Simulation summary

VNi2Ga [P63/mmc] / DFT (PBEsol) / density of states within about 0.4 eV of the Fermi energy: 0.778 states/eV per atom
rhombohedral Pt<sub>3</sub>In<sub>4</sub> [R-3m], Ga at the In position (7-fold site), substituted fraction x = 1/16 / r2SCAN+SOC (remark: doubtful: it includes the strain energy of another functional's geometry) / energy of substitution: -0.12 eV
tetragonal Ti<sub>4</sub>PtZn [P4/mmm] / DFT (PBEsol) (remark: without LO-TO splitting) / highest Γ-point phonon frequency: 312 1/cm
tetragonal CaCoCuGe<sub>2</sub> [I-4m2], neutral Ge on the Cu site, 25-atom cell, μ<sub>i</sub> = μ<sub>i</sub>(pure element) / hybrid DFT (HSE06) (remark: doubtful: it includes the strain energy of another functional's geometry) / formation enthalpy: 0.09 eV
tetragonal MgAu<sub>2</sub>Sn [P4/mmm], neutral B interstitial, simulation box of 32 atoms / OFR2 / density of states within about 0.4 eV of the Fermi energy: 0.324 states/eV per atom
hexagonal RuIr<sub>3</sub>Co<sub>3</sub> [P6<sub>3</sub>/m], neutral Ru vacancy defect, simulation box of 28 atoms / DFT (PBEsol) (remark: doubtful) / total magnetic moment per cell: 14.07 μB
AgGeSiP3 [P1] / DFT (r2SCAN) / Debye temperature derived from elastic moduli: 386.7 K
tetragonal MgLaSn [P4/nmm] / HISS / computed E<sub>g</sub>: 0.00 eV